First-principles data

Crystal & Space group & Case & Theory & Remark & Result \\
\hline
ordered GaTe0.5S0.5 & R3m, No. 160 & - & r²SCAN+D3(BJ)-ATM & - & D(E) averaged from about 0.2 eV below to about 0.2 eV above EF 0.225 states/eV per atom; mean carrier speed at the Fermi energy 7.384 10⁵ m/s \\
Ir3Mg & Cmmm, No. 65 & - & DFT-r2SCAN & - & mass density 17.31 g/cc; avg. NN distance rNN 2.731 Å; a-axis length 5.462 Å; cell length b 7.718 Å; unit cell dimension c 2.735 Å; average of the 12 shortest interatomic distances from the Mg site 2.732 Å \\
ordered In0.25Al0.75Bi & Cm, No. 8 & - & DFT-r2SCAN & - & min. optical phonon freq. at Γ (imag. as negative) 28.31 cm⁻¹ \\
MgScAgNi & F-43m, No. 216 & with the lattice vectors of MgScPdNi & DFT-r2SCAN & - & magnetic moment 0.00 Bohr magnetons per atom \\
Ta2NbWCu2 & Cmmm, No. 65 & - & DFT-PBEsol & - & cell volume per atom 15.4 Å^3/atom \\
HfSeH2 & Pmn21, No. 31 & +2% uniaxial strain parallel to [100] & PET-OMAD-S (machine-learned potential) & - & strain energy 1.856 meV/atom; uniaxial normal stress (compression negative) 3.052 GPa \\
WPt3 & Pmmm, No. 47 & - & DFT-r2SCAN & without LO-TO splitting & top zone-centre optical mode 199 cm⁻¹ \\
NiPt5Fe2 & I4/mmm, No. 139 & ε_biax = -3.6% in the (001) plane & DFT-PBEsol & - & D(E) averaged from about 0.2 eV below to about 0.2 eV above EF 1.078 states/eV per atom; spin polarization P close to the Fermi level -54.82 %; largest atomic spin magnetic moment 3.107 μ_B; strain energy 44.38 meV/atom; mean biaxial stress (tension positive) -15.56 GPa \\
LaWN3 (lanthanum tungsten nitride) & P21/m, No. 11 & - & DFT-PBEsol & - & min. optical phonon freq. at Γ (imag. as negative) 57.16 cm⁻¹; mean electronic dielectric constant ε∞ 7.386; direction-averaged n(0) 2.718 \\
VCrB4 & Pmmm, No. 47 & - & DFT-r2SCAN & - & mass density 5.194 g/cc; avg. NN distance rNN 1.904 Å; average distance from V to its 12 nearest neighbors 2.300 Å; average distance from Cr to its 12 nearest neighbors 2.293 Å \\
AgRh4Ti5 & P4/mmm, No. 123 & - & DFT-PBEsol & - & elastic stiffness c33 238.9 GPa; elastic stiffness c44 56.97 GPa; ν (Hill average) 0.368; longitudinal wave velocity of the polycrystalline aggregate 5.467 km/s; transverse sound velocity vt of the polycrystalline aggregate 2.498 km/s; Debye temperature from elastic wave velocities 340.8 K \\
VHfS3Se & P3m1 & - & LDA (VWN) & - & magnetic moment 0.17 Bohr magnetons per atom \\